amorphous InGaZnO₄ surface bearing 6.9 OH groups per nm², reaction O-H* + O-SiH2(NEt2)* → (O)2SiH2* + HNEt2 (later ligand exchange; following O-H* + SiH2(NEt2)2 → O-SiH2(NEt2)* + HNEt2; the grafted Si is bonded to one O of the surface), 1.16 nm² surface cell; r2SCAN+rVV10 (remark: may be largely strain; one patch of a glass that a learned potential made); length of the new Si-O bond in the product: 1.68 Å
monoclinic β-Ga₂O₃ (C2/m) with 5.56% of the O atoms replaced by F (3.2×10²¹ cm⁻³), uncharged dopants in a regular array, each next to 3 gallium atoms (1 in tetrahedral positions), r2SCAN lattice as before doping, mirror-only site symmetry, SOC ignored; HSE06 on r2SCAN geometries (remark: this method missed its lab check; another form is close in energy, and other methods may prefer it); Fermi level above the valence band edge: 5.705 eV; rise of the absorption edge: 1.579 eV; optical effective mass of the electrons: 0.543 m_e; unscreened plasma energy: 2.84 eV
the reaction CCHC* → CHC* + C* on Ru(10-11); harmonic transition-state theory on r2SCAN+rVV10//rev-vdW-DF2 (remark: the same calculation in rev-vdW-DF2 missed its lab check on barriers); log10 of the forward rate constant in s⁻¹ (200 °C): 10.1; log10 of the forward rate constant in s⁻¹ (300 °C): 10.7; log10 of the forward rate constant in s⁻¹ (400 °C): 11.1; log10 of the backward rate constant in s⁻¹ (300 °C, per site at unit coverages): 1.8
gas-phase dissociative ionization e⁻ + tBuCOOH → (CH3)2CC(O)OH⁺ (rearranged) + CH3 + 2 e⁻, parent molecule: pivalic acid; B2GP-PLYP-D3(BJ)//ωB97X-D3(BJ) (remark: this method's mean absolute error is over its lab check's limit); thermochemical threshold energy at 0 K: 10.33 eV
an SnS-type monolayer of SnS, in a form with no polar shift, on its own relaxed lattice; r2SCAN (remark: not checked against measurements); energy relative to the polar form: 72.24 meV per 4-atom cell
CH₃N(CH)CH adsorbed on the Mo(110) surface; rev-vdW-DF2; shortest bond from adsorbate C to surface Mo: 2.12 Å; shortest bond from adsorbate N to surface Mo: 2.21 Å; longest C-H bond length within the adsorbate: 1.13 Å; longest C-N bond length within the adsorbate: 1.47 Å
Ga-O bond breaking by H₂O₂(aq), without O-O scission, in Ga₂O₃ modeled as a Ga(OH)₂(H₂O)-OGa(OH)₂(H₂O) cluster, plus 3 explicit H2O, etchant conc. 1 M, route beginning with attachment of the incoming group to the metal; r2SCAN-D4/SMD//B3LYP-D4 (remark: this method missed its lab check; the metal has fewer neighbors than in many solids, so may react far more easily than its film; the metal may hold too few waters; ωB97M-V's barriers on metals are below measured ones; forms with a further bridge, which can be much lower, were left out); Gibbs energy barrier at 25 °C (largest rise from the reactants or any minimum reached first): 34.7 kJ/mol; log10 of the Eyring rate per bond in s⁻¹ (25 °C, 1 mol/L of etchant): 6.7
*CH₃C(C)OH → *CH₂C(C)OH + *H over Ir(211); rev-vdW-DF2 (remark: not checked against measurements); reaction energy (each species adsorbed separately): -0.41 eV
elementary step C₂H₂_ad → 2 CH_ad on Rh(111) with a B precoverage of 23.8 × 10¹⁴ atoms/cm², surface cell area 1.01 nm²; RPBE//rev-vdW-DF2 (remark: not checked against measurements; the surface itself rearranges; the layer rearranges into a lower form than its reference; the layer has a lower arrangement that the search missed); reaction energy (each species adsorbed separately): -0.15 eV
tetragonal (P42/nmc) ZrO2 with Sr on 3.12% of the cation sites and compensating vacancies on 1.56% of the O sites, clamped to the polar phase's (001) plane at -2% biaxial strain, in its own lowest orientation, one quasi-random Zr31SrO63 cell; r2SCAN+rVV10 (remark: this method missed its lab check); mean static permittivity (at fixed strain): 47.7; static permittivity normal to the film (at fixed strain, with its fourfold axis along the film's normal): 21.5; lowest principal static permittivity (at fixed strain): 21.4; middle principal static permittivity (at fixed strain): 53.7; highest principal static permittivity (at fixed strain): 68.0
amorphous Al₂O₃ on an amorphous InGaZn₄O₇ substrate, O atom (bonded to 2 Al at 1.84 to 1.89 Å and 1 Zn at 1.87 Å; 3.2 Å from the defect's centre; 0.3 Å into the amorphous Al2O3 from the interface) at C on O's site with added H (charge +3; 1.8 Å into the amorphous InGaZn4O7 from the interface) in a stack; PBEsol ΔSCF on HSE06 geometries (remark: atoms' shifts narrowly missed their lab check; one small model of the interface; includes a wider rearrangement of the stack; a lower structure may be missing; includes this model's interface dipole); core-level O 1s binding-energy shift (relative to the mean line inside the amorphous InGaZn4O7 without the defect): 0.50 eV; initial-state part of the O 1s shift (relative to the mean line inside the amorphous InGaZn4O7 without the defect): -0.27 eV; final-state (screening) part of the O 1s shift (relative to the mean line inside the amorphous InGaZn4O7 without the defect): 0.77 eV
4H-SiC, point defect Mg_Si, 4H polytype, charge state -2, C_3v symmetry; r2SCAN; mean distance from Mg to 4 C neighbours (for the defect's Mg): 2.082 Å; net spin moment: 0 μB